Calculated properties

BaAg2GeSe4 (I222), Sn(Ge) center, 1/4 substitution
functional: HSE06
substitution energy E_sub: -0.08 eV

Sc3InGaN5 (R3m), Sn(In) center, 1/4 substitution
functional: r²SCAN
substitution energy E_sub: 0.61 eV

TiSnPt2Se8 (P-1), Sb(Pt) center, 1/4 substitution
functional: r2SCAN+SOC
remark: doubtful: it includes the strain energy of another functional's geometry
substitution energy E_sub: 0.69 eV

ZrWN2 (P-6m2), H(N) center (next to 2 W and 3 Zr), 1/16 substitution
functional: r²SCAN
substitution energy E_sub: 1.13 eV

Mn3Co4Si (I4/mmm), Ti(Mn) center (site 1 of 2), 1/12 substitution
functional: vdW-DF2
remark: doubtful: it includes the strain energy of another functional's geometry
substitution energy E_sub: -1.06 eV

BeCdSn2As4 (I-42m), Li(Be) center, 1/5 substitution
functional: HSE06
remark: doubtful: it includes the strain energy of another functional's geometry
substitution energy E_sub: 0.69 eV

BaB2PbO6 (R-3), N(O) center, 1/24 substitution
functional: r2SCAN+rVV10
remark: doubtful: it includes the strain energy of another functional's geometry
substitution energy E_sub: 4.67 eV

D019 Ti3In (P6_3/mmc), Ta(In) center, 1/6 substitution
functional: r²SCAN
substitution energy E_sub: 1.12 eV

VAl2 (Fddd), Zn substituting for Al (next to 8 Al and 4 V), 1 in 32
functional: r²SCAN
substitution energy E_sub: 0.11 eV

SO3 (P21/c), Br substituting for O (site 1 of 3), 1 in 24
functional: r²SCAN
remark: doubtful: it includes the strain energy of another functional's geometry
substitution energy E_sub: 2.54 eV

Cd4Zn2STe5 (Cm), P(Te) center (site 1 of 5), 1/15 substitution
functional: HSE06
remark: doubtful: it includes the strain energy of another functional's geometry
substitution energy E_sub: 1.95 eV

D019 MoCo3 (P6_3/mmc), Ni(Mo) center, 1/6 substitution
functional: TM
remark: doubtful: it includes the strain energy of another functional's geometry
substitution energy E_sub: 1.04 eV

Ga2S2Te (I4_1md), Be(Ga) center, 1/16 substitution
functional: HSE06
substitution energy E_sub: 0.80 eV

Y3Fe2Ge7 (P2/m), Si substituting for Ge (site 4 of 4), 1 in 14
functional: PBEsol
substitution energy E_sub: -0.19 eV

MgZr6Sn (P-6m2), Ta(Zr) center (site 1 of 2), 1/18 substitution
functional: PBEsol
substitution energy E_sub: 0.66 eV

GeSi5C5Sn (P3), As(C) center (site 2 of 3), 1/30 substitution
functional: vdW-DF3-opt1
remark: doubtful: it includes the strain energy of another functional's geometry
substitution energy E_sub: 2.43 eV